Calculated properties

| Crystal | Space group | Case | Functional | Density of states within about 0.4 eV of the Fermi level [states/eV per atom] |
|---|---|---|---|---|
| AlZr2 | I4/mcm, no. 140 | neutral point defect V_Al, supercell of 24 atoms | PBEsol | 1.081 |